HSE06 hybrid DFT gives α-dimagnesium tricarbide a calculated minimum direct band gap of 3.54 eV, a mass density of 2.24 g/cm3 and an energy above the lowest-energy combination of other phases of 162 meV atom⁻¹. Experiment gives it a density of 2.204 g/cm³ (X-ray).
r2SCAN+rVV10 gives MgV2O5 [Cmcm, #63] a modulus of rigidity of 40 GPa and a Young's modulus (Y) of 108 GPa.
r2SCAN meta-GGA predicts that Y3Pd2Au3 [P-62m] has a mass density of 10.46 g/cm3, an energy above the lowest-energy combination of other phases of 14 meV atom⁻¹, an E_coh per atom of 4.77 eV per atom and a DOS at E_F of 0.62 per eV per atom.
phonons at Γ and the response to a field (r2SCAN+rVV10) gives Th2N2S [P-3m1, #164] a static relative permittivity supplied to AMSET of 21.2 and an effective PO phonon energy ħω_PO of 60 meV.
HSE06 hybrid DFT predicts that MgCdSeS [P3m1, #156] has a calculated minimum direct band gap of 2.42 eV.
r2SCAN+rVV10 gives Ca6TiO8 [Fm-3m, #225] a mass density of 3.34 g/cm3, an energy above the lowest-energy combination of other phases of 22 meV atom⁻¹ and an E_coh per atom of 6.07 eV per atom.
r2SCAN meta-GGA predicts that GdRu2Al10 [Cmcm] has a TD-DFT optical penetration depth δ_p at λ = 30.4 nm of 38.6 nm, a TD-DFT optical penetration depth δ_p at λ = 58.4 nm of 40.3 nm, a TD-DFT reflectivity R at λ = 30.4 nm of 0.38 % and a TD-DFT reflectivity R at λ = 58.4 nm of 3.69 %.
r2SCAN meta-GGA predicts that Li6Hg3Tl [P2_1/m, #11] has an E_form of -0.3 eV per atom.